1. Zr$_3$Au$_2$In (space group P4/mmm), (110) slab, 8.7 Å thick film: PBEsol WF 3.93 eV
2. stannite CuZn2InS4 (space group I-42m): HSE06 calculated minimum direct energy gap 2.050 eV
3. HfCo$_2$Al$_5$ (space group I4/mmm), substitutional Pt impurity at the Co site (Pt$_\text{Co}$), 1 out of 8: HSE03 mean density of states in a window of roughly ±0.4 eV centred on E$_F$ 0.280 states/eV per atom
4. NiFe (space group P4/nmm), (100) slab, 6.1 Å thick film: PBEsol WF 4.41 eV
5. Pb$_2$HfZr$_5$O$_{14}$ (space group Pm): PBEsol formation energy -3.09 eV per atom
6. KZnP (space group P$\bar{6}$m2): HSE06 formation energy -0.52 eV per atom
7. FeIr3Zn2 (space group Cmmm): PET-OMat-S (machine-learned potential) G$_H$ 82.02 GPa, E$_{VRH}$ 217.6 GPa, Hill-averaged Poisson ratio 0.327, v$_L$ (polycrystal) 4.561 km/s, polycrystalline transverse sound velocity 2.315 km/s, Debye temperature from elastic constants 322.0 K
8. Ti$_{10}$Ga$_6$N (space group P$\bar{3}$1m), substitutional Al impurity at the Ga site (Al$_\text{Ga}$), 16.7% Al doping: HSE06 mean density of states in a window of roughly ±0.4 eV centred on E$_F$ 0.625 states/eV per atom
9. Ti$_5$Mn$_4$Co (space group P4/mmm), neutral vacant Ti site (Va$_\text{Ti}$) (site 1 of 3), 40 atoms per supercell, pure elements as reference: r2SCAN (remark: doubtful) defect formation enthalpy ΔH$_f$ 2.75 eV
10. Ti$_2$Sn$_3$SSe$_9$ (space group P1): HSE12s mean density of states in a window of roughly ±0.4 eV centred on E$_F$ 0.199 states/eV per atom
11. WMo$_2$S$_5$Te (space group Cm): rVV10 m$_h$* (harmonic average over directions) 0.879 m₀, G$_H$ 31.32 GPa, E$_{VRH}$ 78.24 GPa, Hill-averaged Poisson ratio 0.249
12. RhCu (space group P4/nmm), neutral vacant Cu site (Va$_\text{Cu}$), rhodium-rich, 32 atoms/cell: r2SCAN defect formation enthalpy ΔH$_f$ 1.42 eV
13. lacunar spinel Nb$_4$GaS$_8$, neutral vacant S site (Va$_\text{S}$) (4-fold site), 26-site supercell: r2SCAN mean density of states in a window of roughly ±0.4 eV centred on E$_F$ 0.386 states/eV per atom
14. RbO$_8$ (space group P4/mmm), neutral H interstitial (H$_\text{i}$), oxygen-rich, 36 atoms/cell: HSE06+D3(BJ) (remark: doubtful: it includes the strain energy of another functional's geometry) defect formation enthalpy ΔH$_f$ 2.66 eV
15. MgZn$_2$HgSeTe$_3$ (space group Pm): PBEsol+D3(BJ) (remark: doubtful) m$_h$* (harmonic average over directions) 0.179 m₀
16. ZrCoCu$_2$ (space group Fmmm): r2SCAN atomic volume 13.4 Å³/atom
17. In$_3$GaAsSb$_3$ (space group R3m), (11$\bar{2}$0) slab, 11.2 Å thick film: HSE06 calculated band-gap energy 1.02 eV
18. FrRb$_2$TaTe$_4$ (space group I$\bar{4}$2m), (100) slab, 8.7 Å thick film: HISS (remark: doubtful: it includes the strain energy of another functional's geometry) surface energy per unit area 0.14 J/m^2
19. Hf2ZrSnS8 (space group Pm): r2SCAN+D3(BJ) atomic volume 22.6 Å³/atom
20. Ba$_3$ScRu$_2$O$_9$ (space group P$\bar{3}$m1), substitutional La impurity at the Ba site (La$_\text{Ba}$) (site 1 of 2), 1 out of 6: PBEsol mean density of states in a window of roughly ±0.4 eV centred on E$_F$ 0.539 states/eV per atom, net spin magnetization integrated over the cell 0.001 Bohr magnetons, maximum local spin moment 0.857 Bohr magnetons
21. orthorhombic CdCl2SSn (space group Cmcm), atomically thin sheet, 2L: rVV10 E$_{vac}$ − E$_{CBM}$ 3.41 eV
22. Y$_3$Cu$_2$Zn$_4$ (space group C2/m), (001) slab, 7.6 Å thick film: HSE03 mean density of states in a window of roughly ±0.2 eV centred on E$_F$ 0.855 states/eV per atom
23. MnAu$_2$Zn (space group Fm$\bar{3}$m): r2SCAN mean density of states in a window of roughly ±0.2 eV centred on E$_F$ 0.340 states/eV per atom, ⟨v$_F$⟩ 10.49 10⁵ m/s, spin polarization around the Fermi energy -23.03 %, maximum local spin moment 4.252 Bohr magnetons
24. Nb4W2Mo3 (space group P-3m1), (11-20) surface, 9.0 Å film: PBEsol mean density of states in a window of roughly ±0.2 eV centred on E$_F$ 0.833 states/eV per atom
25. Cd3HgS2Se2 (space group R3m), (11-20) surface, 10.5 Å film: HSE12 ionization potential (IP) 6.44 eV
26. Y$_5$ZrN$_6$ (space group C2/m), (010) slab, 15.3 Å thick film: r2SCAN+SOC mean density of states in a window of roughly ±0.2 eV centred on E$_F$ 0.229 states/eV per atom
27. LaZn4 (space group Cmcm), neutral Zn vacancy (site 3 of 3), 30-atom cell: BEEF-vdW mean density of states in a window of roughly ±0.4 eV centred on E$_F$ 0.675 states/eV per atom
28. ZrNH (space group P4/nmm): LAK threshold energy for strong absorption (10 per micrometer) 2.808 eV, optical reflectivity at a wavelength of 589 nm 25.89 %, refractive index at 589 nm 3.072, extinction coefficient k at 589 nm 0.014, refractive index at 193 nm 2.254, extinction coefficient k at 193 nm 1.844
29. Y5SnSe4 (space group I4/m), (100) surface, 13.7 Å film: PBEsol surface energy per unit area 0.83 J/m^2
30. Ti$_2$NbRu$_6$Al$_3$ (space group P$\bar{3}$m1), (10$\bar{1}$0) slab, 3.7 Å thick film: r2SCAN mean density of states in a window of roughly ±0.2 eV centred on E$_F$ 0.836 states/eV per atom
31. Ba$_3$SrZn$_3$F$_{14}$ (space group P31m): PBEsol formation energy -3.24 eV per atom
32. Ca$_6$Zn$_5$Ga (space group Cmmm), (010) slab, 22.9 Å thick film: HSE06 calculated band-gap energy 0.00 eV